First-principles data

1. ordered Ge0.25Si0.75O2 in Cmmm: rigid-ion Morse (force field) V/N 8.6 Å³/atom
2. TaPd2Al in P4/mmm, +2% biaxial strain in the (001) plane: PBEsol V/N 15.1 Å³/atom
3. Cd4S3Te in Pmn21: PET-OMat-S (machine-learned potential) V/N 28.4 Å³/atom
4. MnGe4 in Im-3m: PBEsol average DOS within approximately ±0.2 eV of the Fermi level 0.622 states/eV per atom, spin polarization near EF 15.06 %, max. atomic spin moment ms 2.400 μB
5. Sc3YAl2N6 in P-3m1: r2SCAN Debye temperature from elastic constants 820.3 K
6. PtPbF6 in R-3: PBEsol C13 11.49 GPa, C33 33.08 GPa, C44 19.76 GPa, ν_VRH 0.190, isotropic aggregate VP 1.901 km s⁻¹, aggregate shear-wave velocity VS 1.176 km s⁻¹
7. ordered In0.25Ga0.75P0.75Sb0.25 in P3m1, (11-20) in-plane biaxial strain of +0.8%: PBEsol V/N 23.7 Å³/atom
8. KYSSe in R3m: HSE06 computed energy gap 2.98 eV
9. Cs2Ni2CoS4 in Fmmm: MACE-MPA-0 (machine-learned potential) (remark: doubtful: it relaxed to a cell whose proportions differ from the given one's by over 8%) bulk modulus B0 22 GPa
10. Be2Cd2HgTe5 in R3m: PBEsol C13 31.92 GPa, C33 96.34 GPa, C44 15.92 GPa, ν_VRH 0.325, isotropic aggregate VP 3.383 km s⁻¹, aggregate shear-wave velocity VS 1.722 km s⁻¹
11. ordered Sc0.5Ga0.5N in R-3m, [0001] axis strained uniaxially by +1%: PBEsol minimum optical phonon frequency ω_min at the Γ point (imaginary modes negative) 128.7 cm⁻¹, mean phonon thermal conductivity κph at a temperature of 300 K 9.983 W/m·K, κph(300 K) perpendicular to the c axis 10.81 W/m·K, c-axis lattice thermal conductivity at 300 K 8.334 W/m·K, mean κ_lat of the monoisotopic crystal at T = 300 K 10.03 W/m·K
12. La2Ag3Al in Cm: r2SCAN+SOC V/N 24.2 Å³/atom
13. VGe2 in I4/mmm: HISS+SOC V/N 14.0 Å³/atom
14. LiCd2GaS4 in I-42m, (001) in-plane biaxial strain of -1.5%: PBEsol computed direct gap Eg,dir 1.928 eV
15. Lu3Zr in Pm-3m: MACE-MPA-0 (machine-learned potential) (remark: without LO-TO splitting) highest phonon wavenumber at q = 0 (without LO–TO splitting) 91 cm⁻¹
16. Tl2AsBi in I-42d: PET-OMAD-S (machine-learned potential) heat of formation 0.21 eV per atom